Simulation summary

## interstitial nitrogen just below the aluminum-terminated (001) surface of θ-phase CuAl2, 1.4 N nm⁻², minimum-energy site for 2.15 Å ≤ depth ≤ 5 Å
rev-vdW-DF2 results
remark: this method missed its lab check on pure metals
absorption energy of N relative to NH3(g) − 3/2 H2(g) (negative = exothermic): -0.25 eV
energy referenced to nitrogen adsorbed on the surface: 0.32 eV

## InGaZnO4 (amorphous, quench rate = 270 K/ps), In atom (neighbours O at 2.05, 2.10, 2.10, 2.18 and 2.35 Å; H at 2.30 Å; nearest metal Zn at 3.15 Å; 2.3 Å from the defect) at interstitial H (charge 0; as H on metal; nearest metals Zn at 1.8 Å, Zn at 2.0 Å, In at 2.3 Å, Ga at 2.7 Å and Ga at 3.1 Å)
HSE06 on r2SCAN geometries results
remark: a learned potential made the glass; this method's Ga and In couplings were 30 to 70% too small in two measured radicals; the isotropic part lacks core polarization; this form is never the stable one in HSE06
¹¹⁵In isotropic hyperfine coupling constant: -138 MHz
¹¹⁵In hyperfine coupling tensor principal component (smallest in magnitude): -136 MHz
principal ¹¹⁵In hyperfine coupling constant of intermediate magnitude: -136 MHz
¹¹⁵In A-tensor principal value (largest by absolute value): -142 MHz

## cyclo[CCHCHCHCH] adsorbate on the Ru/Si-terminated (110) facet of RuSi (CsCl type)
RPBE//rev-vdW-DF2 results
remark: the same calculation in rev-vdW-DF2 missed its lab check
ΔE_form (ref. CH4(g) and H2(g)): 7.32 eV

## Ga in place of one Al atom in the top plane of the Al/Co-terminated CoAl(110) surface
RPBE on rescaled rev-vdW-DF2 geometries results
remark: the same calculation in rev-vdW-DF2 missed its lab check on pure metals
ΔE_sub (Ga from GaH3(g) − 3/2 H2(g), Al to Al(s)): -1.01 eV
energy change on moving the impurity to this site from an equivalent site 4.1 Å below the surface: -0.53 eV

## 4H-SiC, O_{C}-P_{Si}, 4H polytype, charge +2, spin 1/2, on the hexagonal site of C and the quasi-cubic site of Si, about Cs symmetry, nucleus: O with 3 Si at 1.84 Å, part of the defect, 2.62 Å from the atom with the most spin
r2SCAN on HSE06 geometries results
remark: in a test radical the isotropic part was over 25% off the all-electron value
a_iso(¹⁷O): -97.3 MHz
¹⁷O anisotropic HFCC A_aniso (A∥ = A_iso + 2A_aniso): -10.1 MHz

## polar o-phase (Pca21) Hf0.5Zr0.5O2 (001) film with 4 layers of metal ions and vacuum on both sides, alternately stacked Hf and Zr planes, polar direction parallel to c, bare faces designated by the polarization of the bulk-truncated slab
LDA on r2SCAN+rVV10 geometries results
remark: not checked against measurements
energy of the uncleaved crystal above the bulk monoclinic phase (space group P21/c): 43.9 meV per cation

## In-Ga-Zn oxide (amorphous, 1:1:2 metal atomic ratio), In atom (with a share of the trapped electrons; neighbours O at 2.14, 2.15 and 2.26 Å; nearest metal Zn at 2.53 Å; 2.33 Å from the defect) at an O vacancy holding one H (charge -1; as H on metal; the missing O was bonded to 1 In, 1 Ga and 2 Zn; nearest metals Zn at 2.1 Å, In at 2.3 Å, Zn at 2.3 Å, Ga at 2.5 Å and Ga at 3.4 Å)
r2SCAN ΔSCF results
remark: not checked against measurements; a learned potential made the glass; metals trap two of the electrons, and in HSE06 such forms are almost never as stable as charge +1; includes a lasting rearrangement of the glass; without the cell's charged background, about 0.2 eV higher per unit of positive charge
XPS chemical shift ΔEb of the In 3d level relative to its mean in the defect-free film: -0.15 eV

## gaseous TaCl3I, name: trichloroiodotantalum
ωB97X-D3(BJ) results
Ta–Cl distance (center to ligand): 2.272 Å
d(Ta–I): 2.598 Å
smallest Cl–Ta–Cl valence angle: 105 °
largest Cl–Ta–Cl bond angle: 122 °
minimum Cl-Ta-I angle: 105 °
maximum bond angle θ(Cl-Ta-I): 116 °

## Ti impurity at the Σ7 (321)[-111] symmetric tilt grain boundary of face-centered cubic Cu, areal solute density 1/0.96 nm⁻²
DFT (PBEsol) results
remark: only its sign in r2SCAN was checked against measurements
effect of solute on work of separation, per solute atom, Rice-Wang (positive = cohesion-enhancing, negative = embrittling), ground-state solute site on either fracture surface: 0.24 eV

## reaction GeO(g) → Ge(g) + O(g)
PBE0-D3(BJ)//ωB97X-D3(BJ) results
remark: not checked against measurements; an atom's spin-orbit lowering may be too small
D_0: 6.46 eV

## gas-phase DEA pathway of Mo(CO)5(N2) with Mo(CO)5⁻ as the ionic fragment and N2 as the neutral fragment
B2GP-PLYP-D3(BJ)//ωB97X-D3(BJ) results
remark: not checked against measurements
0 K thermochemical threshold energy: -1.02 eV

## the gas-phase dissociative ionization e⁻ + C7F8 → C6F5 + CF3⁺ + 2 e⁻, parent molecule: octafluorotoluene
r2SCAN-D4//ωB97X-D3(BJ) results
0 K thermochemical threshold energy: 13.40 eV

## Cl-terminated Si(001)-(2×1) under −1.5% biaxial strain, reaction SiH4(g) + Cl* → H* + SiH3Cl(g) (exchange with a surface group; the two bonds swap partners) at a surface Si atom, 2.29 nm² simulation cell
r2SCAN+rVV10 results
remark: not checked against measurements
E_ads of the unreacted molecule (negative = bound): -0.13 eV
energy change on going from the separated reactants to the separated products: -0.03 eV
pre-desorption reaction energy, from separated reactants to adsorbed products: 0.17 eV

## cyclo[C(CH3)(SiH)CHCHCHCH] adsorbed on Sc/Si-terminated ScSi(010) (axes c < a < b)
optB88-vdW//rev-vdW-DF2 results
remark: the same calculation in rev-vdW-DF2 missed its lab check; the program warned about an electronic state
ΔE_form with CH4, SiH4 and H2 gases as the energy reference: 4.99 eV

## bare W(110), tetrakis(dimethylamido)hafnium adsorbed on a full inhibitor layer of trimethoxy(phenyl)silane (bound by SiPh(OMe)3 → SiC9H13O3* + ½ H2; 1.3 per nm²), 1.48 nm² cell, gas at 10 Pa
transition-state theory on optB88-vdW//r2SCAN+rVV10 results
remark: not checked against measurements; with estimated vibrations
log10 of the equilibrium fractional coverage by the intact molecule at 250 °C, ignoring reactions: -3.6

## attack by the O atom of aqueous NH2OH on ZrO2 (modeled by the Zr(OH)3-OZr(OH)3 cluster) with rupture of the Zr–O bond, explicit solvation by 3 extra waters, 1 molar etchant, direct channel, not via an adduct
r2SCAN-D4/SMD//B3LYP-D4 results
remark: this method missed its lab check; the metal has fewer neighbors than in many solids, so may react far more easily than its film; the metal may hold too few waters; ωB97M-V's barriers on metals are below measured ones; forms with a further bridge, which can be much lower, were left out
ΔG‡ at 25 °C (maximum rise in G from the reactants or any prior minimum): 47.2 kJ/mol
log10 of the reaction rate per bond in 1/s from the Eyring equation at 25 °C with 1 M etchant: 4.5

## the gas-phase ion-pair formation e⁻ + P(OEt) → P⁻ + OEt⁺ (rearranged) + e⁻
B2GP-PLYP-D3(BJ)//ωB97X-D3(BJ) results
remark: not checked against measurements
0 K thermochemical threshold energy: 8.91 eV

## gaseous Au(NH3), name: amminegold
ωB97X-D3(BJ) results
Au partial atomic charge (Hirshfeld): -0.19 e
Hirshfeld charge on the NH3 ligand: 0.19 e
Hirshfeld spin population on the Au atom: 0.87
Hirshfeld spin population on coordinated ammonia: 0.13

## monoclinic Ga2O3 (β phase, C2/m) with a substitutional Mo density of 6.3×10²⁰/cm³ (1.67% of the Ga lattice sites), neutral dopant in a periodic supercell, site coordinated by 6 O, undoped r2SCAN lattice parameters, without SOC
TASK on r2SCAN geometries results
remark: not checked against measurements
projection of the CBM state onto Mo: 0.4 %
exchange splitting of the conduction band minimum (minority minus majority spin): 0.017 eV

## gas-phase formation of RuHF4 and AlH2F from RuF5 and AlH3 via ligand exchange
transition-state theory with Eckart tunneling on ωB97M-V//ωB97X-D3(BJ) results
remark: not checked against measurements; part of the path wasn't followed, so the barrier may be higher; overstated, as the saddle lies below the reactants; the pair may be trapped as a complex
log₁₀ of the second-order rate constant (cm³ molecule⁻¹ s⁻¹) in the infinite-pressure limit at 100 °C: -9.5
log₁₀ of the second-order rate constant (cm³ molecule⁻¹ s⁻¹) in the infinite-pressure limit at 200 °C: -9.8
log₁₀ of the second-order rate constant (cm³ molecule⁻¹ s⁻¹) in the infinite-pressure limit at 300 °C: -10.2
log₁₀ of the second-order rate constant (cm³ molecule⁻¹ s⁻¹) in the infinite-pressure limit at 400 °C: -10.5

## MgAl2O4 spinel in Fd-3m, cubic, N_{O} center
DD-RSH-CAM results
remark: this method missed its lab check on levels
no-phonon line energy for electron trapping by the defect in charge state 0: 4.96 eV
Franck–Condon shift for electron capture at charge 0: 1.54 eV
average phonon energy ⟨ħω⟩ for electron trapping at a defect of charge 0: 80 meV
lower bound on the electron–phonon coupling strength (Huang–Rhys S) for electron capture at defect charge 0: 19.1
classical barrier for electron capture by multiphonon emission at a center of charge 0: 1.91 eV
emission maximum assuming radiative electron capture by a center of charge 0: 3.43 eV

## hydrogenation of the surface acac ligand to Hacac* by HCOOH*, leaving HCOO*, on Mo(110), Hacac: acetylacetone (enol), acac: acetylacetonate
optB88-vdW//rev-vdW-DF2 results
remark: not checked against measurements
ΔE_rxn (species adsorbed separately): 0.25 eV

## atomic F adsorbed on bare CoSi2(111), ending in a Si-Co-Si trilayer, adsorbate surface density 0.91 × 10¹⁸ m⁻²
r2SCAN+rVV10 results
remark: not checked against measurements
ΔE_ads (negative means binding): -4.95 eV
binding energy relative to ½ F2 (negative = more stable than ½ F2): -4.08 eV

## Ti(N(CH3)2)2Cp adsorbed on Si-terminated C49-TiSi2(021) (axes a < c < b)
rev-vdW-DF2 results
remark: some starts fell apart, so it may be short-lived
net charge of the adsorbed species by Bader analysis: -0.49 e
adsorption-induced work function change at a coverage of one adsorbate per 1.9 nm²: -0.99 eV
ω_max of the adsorbate (harmonic): 3165 cm⁻¹

## gas-phase dissociation SnH3(tBu) → SnH3 + tBu
CCSD(T)//ωB97X-D3(BJ) results
remark: not checked against measurements
D_0: 2.60 eV

## O on B's site beside an adatom of H in free-standing monolayer h-BN
rev-vdW-DF2 results
remark: the electrons may not be bound; such values missed their lab check
(−/2−) thermodynamic transition level above the valence band edge: 5.36 eV
absolute (-1/-2) transition level (vacuum level = 0): -0.61 eV

## the gas-phase dissociation SiCl(OH) → Si(OH) + Cl
CCSD(T)//ωB97X-D3(BJ) results
remark: not checked against measurements
D_0: 4.60 eV

## terminal O atom attached to only one Si near the a-SiO2/monolayer MoS2 heterointerface, 1.5 Å into the amorphous SiO2 from interface 1, Fermi level at the VBM of monolayer MoS2, against H2 molecules
HISS results
remark: one site in one model; not checked against measurements
formation energy of the charge state -1 defect from the hydrogen-passivated site: 3.45 eV

## gas-phase reaction Al(C2H5)Cl2 → AlCl2 + C2H5
optB88-vdW//PBE0-D3(BJ) results
remark: not checked against measurements
molar reaction enthalpy at 298 K: 301.6 kJ/mol

## In-Ga-Zn oxide (amorphous, 4:2:3 metal atomic ratio), O atom (bonded to 2 In and 1 Ga at 1.81 to 2.17 Å), quenched structure 3, no defects
LAK on r2SCAN geometries results
remark: such values missed their lab check; a learned potential made the glass
C_Q (e²qQ/h) of ¹⁷O: 4.52 MHz

## NiSi (nickel silicide) in Pnma, orthorhombic, Al_Si–O_Ni pair with O off-center, MnP prototype, 96 atoms in the defect-free supercell
PBEsol on rescaled r2SCAN geometries results
remark: not checked against measurements; may include binding to the vacancy beside O
binding energy (most stable structure identified, positive for attraction and negative for repulsion): 0.589 eV

## β-Si3N4 in P6_3/m, hexagonal, Tc_{Si} center, lowest-energy configuration for each charge state
DD-r2SCAN results
remark: the supercell may bias an open shell's anisotropy; not checked against measurements
lowest principal value of the force dipole tensor at defect charge q = +1, Fermi level at the top of the valence band (positive when it dilates the crystal): 5.9 eV
elastic dipole P_mid (intermediate eigenvalue, positive for outward expansion of the crystal), charge +1, EF = VBM: 13.7 eV
maximum eigenvalue of the elastic dipole tensor Pij for q = +1 and EF = E_VBM (positive = expansive): 14.2 eV